First-principles data

HSE06 run on anatase TiO2 (I41/amd), Au substituting for Ti, 1 in 10 (remark: doubtful) finished: computed max. energy gap near EF = 1.738 eV; vs measured: undoped TiO2 (anatase, I41/amd): band gap 3.2 eV (bulk)
HSE06 run on Mg2YAu(010) surface (#63), 15.2 Å film finished: near-Fermi-level density of states (DOS, window half-width ≈ 0.2 eV) = 0.470 states/eV per atom
HSE06+D3(BJ) run on HfZr3S6Se2 (#10), vanadium atom occupying a Zr lattice site (site 3 of 3), 1 in 6 finished: total spin moment per cell = 1 μB, largest local spin magnetic moment μ_spin = 1.616 μB
LDA run on AlSe (#186) finished: volume per atom = 23.9 Å³/atom
PBEsol run on Ga3NPSb (#5), Te atom occupying a Sb lattice site, 1 in 5 (remark: doubtful: it relaxed to a cell whose proportions differ from the given one's by over 8%) finished: ΔE_sub = -0.14 eV
HISS run on N2H3I3 (#11), neutral I monovacancy (site 2 of 3), 32-atom cell finished: computed max. energy gap near EF = 1.877 eV, computed energy gap between occupied and unoccupied states = 1.877 eV, total spin moment per cell = 1 μB, largest local spin magnetic moment μ_spin = 0.694 μB
PET-OMAD-S (machine-learned potential) run on Cd3Hg2SeTe4 (#160) finished: volume per atom = 33.2 Å³/atom
r2SCAN run on bcc Nb, substitutional Fe dopant, 1 in 32 finished: near-Fermi-level density of states (DOS, window half-width ≈ 0.4 eV) = 1.280 states/eV per atom
optPBE-vdW run on Sc6RuTe2 (#157), I atom occupying a Te lattice site, 1 in 6 (remark: doubtful: it includes the strain energy of another functional's geometry) finished: ΔE_sub = 0.99 eV
HISS run on Rb2NaMnF6 (#139) finished: computed E_gap = 4.88 eV
PET-OMAD-S (machine-learned potential) run on Ti3Rh (#63) (remark: without LO-TO splitting) finished: highest phonon wavenumber at q = 0 (without LO–TO splitting) = 289 cm^-1
PBEsol run on Sr4HfTi3O11 (#6) finished: near-Fermi-level density of states (DOS, window half-width ≈ 0.4 eV) = 0.290 states/eV per atom, spin polarization around the Fermi energy = 13.95 %, largest local spin magnetic moment μ_spin = 0.308 μB, energy of mixing ΔE_mix (reference states: Sr4Ti4O11 and Sr4Hf4O11, both in space group Pmm2) = 5.514 meV atom⁻¹
PBEsol run on ScZrRuFe (#216), Ta atom occupying a Zr lattice site, 1 in 8 (remark: doubtful) finished: near-Fermi-level density of states (DOS, window half-width ≈ 0.4 eV) = 0.818 states/eV per atom
PBEsol run on phenacite-type Ge3N4, Ni atom occupying a Ge lattice site, 16.7% Ni (remark: doubtful: the moment doesn't fit the electron count, so bands are partly filled on this k-mesh) finished: total spin moment per cell = 1.25 μB, largest local spin magnetic moment μ_spin = 0.615 μB
r2SCAN+D3(BJ) run on Zr5TaC2N4 (#187), neutral Ta monovacancy, 48-atom cell finished: near-Fermi-level density of states (DOS, window half-width ≈ 0.4 eV) = 0.246 states/eV per atom
HSE06 run on ScNbPd14 (#123), Li atom occupying a Pd lattice site (site 2 of 5), 1 in 28 finished: ΔE_sub = -1.23 eV
r2SCAN+SOC run on AuIn2SnBi (#156) finished: near-Fermi-level density of states (DOS, window half-width ≈ 0.2 eV) = 0.421 states/eV per atom
r2SCAN run on MnGaGe (#129), Cd atom occupying a Mn lattice site, 1 in 8 finished: lattice parameter a = 4.110 Å, c-axis lattice parameter = 5.920 Å, avg. dopant–NN distance (12 neighbors) = 2.821 Å, relative change in volume per atom = 4.546 %
PBEsol run on LaAgPb, slab cut parallel to the (11-20) plane, about 7 Å thick, with Cu for the outermost Ag finished: WF = 3.74 eV
rev-vdW-DF2 run on BaSrGe2 (Pmc21), neutral Ba vacancy, 32-atom cell, from the pure elements (remark: doubtful: it includes the strain energy of another functional's geometry) finished: E_form = 2.17 eV
HSE06 run on Mg6AuGa(100) surface (#139), 9.8 Å film finished: near-Fermi-level density of states (DOS, window half-width ≈ 0.2 eV) = 0.308 states/eV per atom
HSE06 run on Ba2CaAl2As4 (#2), Sn atom occupying an Al lattice site, 1 in 8 finished: computed max. energy gap near EF = 0.376 eV, computed energy gap between occupied and unoccupied states = 0.000 eV
PET-OMAD-S (machine-learned potential) run on LaCuO3 (#167), Mo atom occupying a Cu lattice site, 1 in 8 finished: ΔE_sub = -7.17 eV
mBEEF run on SrMgGa4 (P6/mmm), (10-10) surface, 11.8 Å film (remark: doubtful) finished: near-Fermi-level density of states (DOS, window half-width ≈ 0.2 eV) = 0.380 states/eV per atom
r2SCAN run on AuSn4 (I41/a), (110) surface, 6.6 Å film finished: surface formation energy = 0.35 J/m^2
r2SCAN run on Ca2Mg3Ir (#194) finished: ΔEf = -0.23 eV/atom
HSE06 run on BaMgAu2Zn(100) surface (#119), 8.7 Å film finished: WF = 3.30 eV
PET-MAD-S 1.6 (machine-learned potential) run on Ru2Al3(110) surface (#139), 8.7 Å film finished: surface formation energy = 2.26 J/m^2
HSE06 run on TiPt, slab cut parallel to the (110) plane, about 8 Å thick, with Au for the outermost Pt finished: computed E_gap = 0.00 eV
r2SCAN+rVV10 run on Sc2BiSbTe6 (#6), ultrathin sheet, 1 layer (remark: doubtful) finished: ionisation energy = 4.82 eV
r2SCAN run on Zr4Sn (Imma) finished: near-Fermi-level density of states (DOS, window half-width ≈ 0.4 eV) = 1.067 states/eV per atom
PET-OMat-S (machine-learned potential) run on CuHfP2 (P4/nmm), Co substituting for Cu, 1 in 8 finished: ΔE_sub = -0.42 eV